We ran r²SCAN+rVV10 on a hafnium-for-titanium substitution in ZrTiMoIr (space group F4̄3m) (1 in 8) and found that its D(E) averaged from about 0.4 eV below to about 0.4 eV above EF is 0.725 states/eV per atom.
We ran r2SCAN on Sc₃As₂Te (space group P6₃/mmc) and found that its D(E) averaged from about 0.4 eV below to about 0.4 eV above EF is 0.299 states/eV per atom.
We ran r²SCAN+SOC on a neutral vacancy on the iridium sublattice in LaIrAl₆ (space group P4/mmm) (32-atom cell) and found that its D(E) averaged from about 0.4 eV below to about 0.4 eV above EF is 0.302 states/eV per atom.
We ran HSE06 on a neutral vacancy on the silver sublattice (site 7 of 7) in Ag₁₄GaSn (space group Amm2) (32-atom cell) and found that its D(E) averaged from about 0.4 eV below to about 0.4 eV above EF is 0.248 states/eV per atom.
When neutral antisite aluminum on the copper sublattice in Ru₂PtCuAl₂ (space group Cmmm) (24-atom cell) is calculated with HISS, the D(E) averaged from about 0.4 eV below to about 0.4 eV above EF is 0.361 states/eV per atom.
When a neutral vacancy on the nickel sublattice (5-fold site) in Y₂Ni₃ZnGa₄ (space group P4̄m2) (30-atom cell) is calculated with PBEsol, the D(E) averaged from about 0.4 eV below to about 0.4 eV above EF is 0.620 states/eV per atom.
When AgHgF₆ (space group P1̄) is calculated with HSE06, the D(E) averaged from about 0.4 eV below to about 0.4 eV above EF is 0.141 states/eV per atom.
When a neutral native tellurium interstitial in In₂HgTe₂ (space group P1̄) (30-atom cell) is calculated with HSE06 (remark: doubtful: a label or description may not fit the structure that was computed), the D(E) averaged from about 0.4 eV below to about 0.4 eV above EF is 0.290 states/eV per atom.
We ran r2SCAN on Y8IrZn2 (space group P-1) and found that its D(E) averaged from about 0.4 eV below to about 0.4 eV above EF is 0.770 states/eV per atom.
We ran WC on V2Pd3 (space group I4/mmm) and found that its D(E) averaged from about 0.4 eV below to about 0.4 eV above EF is 0.999 states/eV per atom.
We ran HSE12s on CsCl-type PdCu and found that its D(E) averaged from about 0.4 eV below to about 0.4 eV above EF is 0.278 states/eV per atom.
When Ta4ZnGaC2 (space group P-6m2) is calculated with r2SCAN, the D(E) averaged from about 0.4 eV below to about 0.4 eV above EF is 0.351 states/eV per atom.